Relaxed structures from a DFT study of InMe3 adsorbed on β-Si3N4(0001) with 6.0 Cl and 6.0 NH per nm²

They can include metastable forms and reference structures, such as a clean host or a free molecule. Learned potentials proposed many of the starting structures, and made any amorphous part.

A slab (C3Cl9H36InN60Si45), relaxed in r2SCAN+rVV10 with the first 60 atoms held:
154
Lattice="13.1581 0 0 -6.5791 11.3953 0 0 0 30" pbc="T T F"
H 10.907 0.976 5
H 6.859 1.361 5
H 1.971 1.461 5
H 4.328 4.775 5
H 0.28 5.159 5
H 8.55 5.26 5
H -2.251 8.573 5
H 6.859 8.957 5
H 1.971 9.058 5
H 4.546 1.866 5.36
H -0.657 2.727 5.36
H 9.268 3.005 5.359
H -2.033 5.664 5.36
H 5.922 6.525 5.36
H 2.689 6.803 5.359
H 4.546 9.463 5.36
H -0.657 10.323 5.36
H -3.89 10.602 5.359
N 8.772 0 6.197
Si 10.487 0.212 6.197
Si 7.731 1.379 6.197
Si 1.52 2.207 6.197
N -0.203 2.392 6.197
N 4.609 2.426 6.197
N 8.752 2.779 6.197
N 2.193 3.798 6.197
Si 3.908 4.011 6.197
Si 1.152 5.177 6.197
Si 8.099 6.006 6.197
N -1.97 6.225 6.197
N 6.376 6.191 6.197
N 2.173 6.577 6.197
N -4.386 7.597 6.197
Si -2.672 7.809 6.197
Si 7.731 8.975 6.197
Si 1.52 9.804 6.197
N -0.203 9.989 6.197
N 4.609 10.023 6.197
N -4.406 10.375 6.197
N 4.386 0 7.649
N 10.985 1.02 7.649
N 1.97 1.372 7.649
N 6.782 1.406 7.649
Si 5.059 1.591 7.649
Si -1.152 2.42 7.649
Si 9.251 3.586 7.649
N -2.193 3.799 7.649
N 4.406 4.818 7.649
N 0.203 5.205 7.649
N 8.549 5.171 7.649
Si -1.52 5.389 7.649
Si 5.427 6.218 7.649
Si 2.672 7.384 7.649
N 4.386 7.597 7.649
N -2.173 8.617 7.649
N 1.97 8.969 7.649
N 6.782 9.003 7.649
Si 5.059 9.188 7.649
Si -1.152 10.017 7.649
Si -3.908 11.183 7.649
Si 10.49 0.205 9.098
Si 7.735 1.382 9.099
Si 1.511 2.207 9.103
N -0.215 2.391 9.093
N 4.62 2.418 9.101
N 8.751 2.79 9.097
N 2.194 3.798 9.103
Si 3.909 4.003 9.099
Si 1.158 5.179 9.097
Si 8.091 6.008 9.098
N -1.963 6.217 9.097
N 6.364 6.191 9.1
N 2.177 6.587 9.097
N -4.386 7.597 9.109
Si -2.668 7.802 9.097
Si 7.739 8.983 9.096
Si 1.514 9.805 9.099
N -0.213 9.983 9.098
N 4.621 10.015 9.1
N -4.398 10.384 9.097
N 2.194 11.394 9.106
N 1.975 1.38 10.545
N 0.207 5.185 10.546
N 10.973 1.023 10.551
N 6.789 1.385 10.554
Si 5.072 1.586 10.56
Si -1.157 2.417 10.554
Si 9.246 3.597 10.555
N 10.959 3.797 10.634
N 4.388 4.823 10.553
N 8.558 5.183 10.552
Si -1.508 5.378 10.551
Si 5.416 6.21 10.559
Si 2.668 7.39 10.559
N -2.185 8.617 10.552
N 1.983 8.978 10.552
N 6.793 9.001 10.558
Si 5.071 9.184 10.559
Si -1.158 10.007 10.559
Si -3.907 11.206 10.552
N -2.189 11.392 10.648
N 4.386 7.598 10.651
N -0.146 2.416 11.908
N 4.587 2.477 11.928
N 8.724 2.724 11.922
N 6.438 6.205 11.923
N -2.005 6.262 11.918
N 2.14 6.511 11.919
N -0.14 9.989 11.926
N 4.589 10.075 11.93
N -4.418 10.336 11.935
Si 10.47 0.219 11.99
Si 7.74 1.353 11.995
Si 1.538 2.174 12.039
Si 3.877 4.01 11.992
Si 1.162 5.13 11.986
Si 8.115 6.024 11.991
Si -2.68 7.803 11.991
Si 7.758 8.963 11.983
Si 1.538 9.817 11.993
N 2.195 3.78 12.065
N -4.38 7.6 12.069
N 2.199 11.392 12.063
H 4.7 1.991 12.808
H -0.614 2.661 12.771
H 9.188 2.985 12.783
H -1.985 5.739 12.785
H 5.97 6.422 12.794
H 2.596 6.771 12.784
H 4.514 9.525 12.777
H -0.592 10.273 12.787
H -3.849 10.507 12.755
C 1.879 1.366 13.667
H 1.201 0.529 13.836
Cl 10.971 1.096 13.801
Cl 6.733 1.336 13.801
Cl 4.398 4.888 13.799
Cl 0.146 5.146 13.796
Cl 8.614 5.147 13.798
Cl -2.174 8.679 13.788
Cl 2.058 8.938 13.794
Cl 6.753 8.979 13.82
H 2.899 1.033 13.855
H 1.664 2.13 14.422
H 8.854 7.363 15.823
H 6.292 11.297 15.894
Cl -2.598 11.202 16.116
In -4.612 9.938 16.54
C -4.09 7.878 16.758
C -6.216 11.337 16.768
H 0.787 0.94 16.859
H -3.024 7.811 16.968
H 8.498 7.412 17.56
H 6.352 11.102 17.653
